First-principles data

At the HSE06 level, oxygen vacancy (V_O) close to the interface between amorphous Al2O3 and amorphous SiO2 (a-Al2O3 side, 2.1 Å from interface 2, site with 3 Al nearest neighbors) (remark: one site in one model; a metastable level; includes a wider rearrangement of the stack; not converged with the cell's size; a lower structure may be missing; this method missed its lab check; includes rebonding) shows a Franck–Condon (vertical) transition level from charge +1 to +2, above E_v of a-Al2O3 of 1.70 eV, a Franck-Condon relaxation energy in charge state +2 after the vertical transition from +1 of 2.01 eV and a mass-weighted structural difference between the equilibrium geometries in charge states +2 and +1 of 4.3 amu^½ Å.